Computed values

Calculations on tetragonal CoPtNi2 (P4mm) with DFT (PBEsol) yield a volume of 11.7 Å³/atom.
Calculations on a two-dimensional (2D) nanosheet of rhombohedral As3Se4 (R-3m) (thickness 1 layer) with HSE06+D3(BJ) yield a density of states within about 0.2 eV of the Fermi level of 0.371 states/eV per atom.
Calculations on the monoclinic Rb2Cu2ZrS4(010) surface (C2/m) (t_film = 7.6 Å) with r2SCAN meta-GGA yield a calculated smallest direct gap of 1.763 eV.
With DFT (PBEsol), we obtain for orthorhombic In3GaSb2As2 (Amm2) a density of 5.317 g/cm³, a mean distance to the nearest neighbour of 2.607 Å, a lattice constant a of 4.396 Å, a lattice constant b of 10.58 Å, a lattice constant c of 10.84 Å and a mean distance from As to its 4 nearest neighbours of 2.606 Å.
Calculations on the point defect Pt_Al (next to 6 Al and 8 Ru) in tetragonal Ru2Al3 (I4/mmm) (1-in-15 replacement) with DFT (PBEsol) yield a density of states within about 0.4 eV of the Fermi level of 0.281 states/eV per atom.
Calculations on hexagonal BaO (P6_3/mmc) with HSEsol yield a calculated band gap of 3.36 eV. Experimentally, BaO (rocksalt, Fm-3m) has a band gap of 4.0 eV.
Calculations on the (001) surface of Ruddlesden-Popper Sr2TiO4 (I4/mmm) (6.3 Å film) with rigid-ion Morse (force field) yield a surface energy of 0.68 J/m2.
Calculations on the point defect Cl_Te (site 2 of 4) in triclinic Cd3STe2 (P1) (1-in-8 replacement) with HSE06 hybrid DFT (remark: doubtful: it includes the strain energy of another functional's geometry) yield a substitution energy of 0.36 eV.
Calculations on a (110) surface slab of Zr4NbPd3 (thickness of about 7 Å, with substitution of the outermost Pd by Ni) with DFT (PBEsol) yield a work function of 3.93 eV.
With PET-MAD-S 1.6 (machine-learned potential), we obtain for orthorhombic BaPd2Al (Pmmn) a volume of 23.8 Å³/atom.
With HSE06 hybrid DFT, we obtain for a (111) surface slab of Hf2Co6B (thickness ≈ 9 Å, indices referred to the ordered cell) a calculated band gap of 0.00 eV.
Calculations on the (001) surface of CoPt (I41/amd) (9.4 Å film) with HSE06 hybrid DFT (remark: doubtful: it includes the strain energy of another functional's geometry) yield a surface energy of 1.41 J/m2.
With HISS, we obtain for the (110) surface of Ti4RhAg (P4/mmm) (6.4 Å film) a calculated band gap of 0.00 eV.
With DFT (PBEsol), we obtain for the trigonal Ga3AlPAs3(11-20) surface (P3m1) (t_film = 4.0 Å) an ionization potential of 5.66 eV.
With optB88-vdW, we obtain for the tetragonal Ca2Pt2Pd2P3(100) surface (I-4m2) (t_film = 4.1 Å) a calculated band gap of 0.00 eV.
Calculations on a neutral Pb vacancy (site 3 of 4) in Pb4Sn3S7 (Imm2) (28-atom cell, from the pure elements) with HSE06 hybrid DFT (remark: doubtful: it includes the strain energy of another functional's geometry) yield a formation energy of 1.20 eV.
Calculations on the point defect Nb_Mn in tetragonal PtMn (P4/mmm) (1-in-16 replacement) with r2SCAN meta-GGA (remark: doubtful) yield a substitution energy of 0.38 eV.
With r2SCAN meta-GGA, we obtain for a neutral Hf vacancy in HfPd2Si2 (I4/mmm) (25-atom cell) a mean outward shift of the defect site's first shell of neighbours of 0.006 Å and a largest shift of a host atom of 0.068 Å.
Calculations on the hexagonal Ti3Nb3Ge2Si(10-10) surface (P-62m) (t_film = 5.9 Å) with MS-B86bl yield a work function of 3.75 eV.
Calculations on the tetragonal Rb2NiCl5(100) surface (I4mm) (t_film = 17.6 Å) with HISS yield a largest spin moment on one atom of 1.064 μB.
Calculations on Cu substituting for Au in LiAuP2 (Cc) (1 in 10) with r2SCAN meta-GGA yield a lattice constant a of 6.400 Å, a lattice constant b of 9.651 Å, a lattice constant c of 5.439 Å, a mean distance from the doped site to its 2 nearest neighbours of 2.251 Å and a change in volume per atom of -0.978 %.
With DFT (PBEsol), we obtain for orthorhombic ordered Si0.5Sn0.5 (Pmna) a formation energy of 0.12 eV/atom.
With PET-OMat-S (machine-learned potential), we obtain for Rh3Ga2Al2 (R-3m) a lowest optical phonon at the zone centre (negative if imaginary) of 95.39 cm⁻¹.
Calculations on the point defect Sn_Al (site 4 of 6) in triclinic Al3As2Sb (P1) (1-in-12 replacement) with DFT (PBEsol) yield a calculated widest gap near the Fermi level of 0.394 eV and a calculated gap between filled and empty levels of 0.000 eV.
With SG4, we obtain for rhombohedral Ta3Ti2C5 (R-3m) (remark: doubtful: it includes the strain energy of another functional's geometry) a formation energy of -0.79 eV/atom.
With SevenNet-l3i5 (machine-learned potential), we obtain for a neutral F interstitial in Li6AsSb (P-6m2) (24-atom cell, from the pure elements) a formation energy of -4.14 eV.
Calculations on the point defect K_Sr in orthorhombic SrH2O2 (Pnma) (1-in-8 replacement) with DFT (PBEsol) yield a calculated widest gap near the Fermi level of 4.147 eV and a calculated gap between filled and empty levels of 0.000 eV.
With DFT (PBEsol), we obtain for the point defect Pd_Cu (q = 0) in tetragonal NbPd6Cu (P4/mmm) (periodic cell with 32 atoms) a density of states within about 0.4 eV of the Fermi level of 0.794 states/eV per atom.
With rev-vdW-DF2, we obtain for the cubic AuCu(110) surface (Pm-3m) (t_film = 8.6 Å) (remark: doubtful) a density of states within about 0.2 eV of the Fermi level of 0.292 states/eV per atom.
Calculations on the point defect V_Be (q = 0) (14-fold site) in tetragonal Be12Mo (I4/mmm) (periodic cell with 52 atoms) with HSE06 hybrid DFT yield a density of states within about 0.4 eV of the Fermi level of 0.131 states/eV per atom.
Calculations on the orthorhombic GaB4As5(100) surface (Imm2) (t_film = 3.5 Å) with r2SCAN meta-GGA yield a surface energy of 0.83 J/m2.
With HSE06 hybrid DFT, we obtain for the rhombohedral CaZrP2(11-20) surface (R3m) (t_film = 9.4 Å) (remark: doubtful: it includes the strain energy of another functional's geometry) a surface energy of 1.18 J/m2.